First-principles data

According to rev-vdW-DF2, the reaction Ti(CH3C(CH2)CH3)(N(CH3)2)2Cl* → Ti(N(CH3)2)2Cl* + CH3C(CH2)CH3* on Al-terminated γ-TiAl(110) (remark: the program warned about an electronic state) has a Ti-C separation at the saddle point for the dissociating bond of 3.98 angstrom, a ν_imag of the transition state (magnitude, slab frozen) of 97 cm-1, a Bader charge on the adsorbate in the transition state (net) of -2.14 e and a ZPE difference between transition state and initial state of -0.04 eV.